First-principles data

The (110) facet of chalcopyrite Ga₂PAs (I4̄2d) (17.7 Å thick) was studied in HSE06@PBE, where its electron affinity χ equals 3.9 eV.
A sheet of In3GaTeSe3 (Cm) (1 layer) was studied in PBE+D3(BJ) (remark: doubtful), where its electron affinity χ equals 4.4 eV.
The (0001) facet of alpha-quartz germanium dioxide (P3₁21) (7.5 Å thick) was studied in r2SCAN meta-GGA, where its electron affinity χ equals 5.1 eV.
The (11-20) surface of KCaCO3F (P-6m2) (12.7 Å film) was studied in HSE06 hybrid DFT, where its electron affinity χ equals 1.5 eV.